Calculated properties

At the LAK level, stishovite (SiO2) (P4_2/mnm) shows a mean electron mass of 0.44 m_e. Experiment gives SiO2 (amorphous) an electron mass of 0.5 m_e (film, tunnelling effective mass, thermally grown thin oxide, Fowler-Nordheim tunnelling).

According to PET-OMat-S (machine-learned potential), KBa2PCl2 (P-6m2) (remark: without LO-TO splitting) has a top optical phonon of 308 cm-1.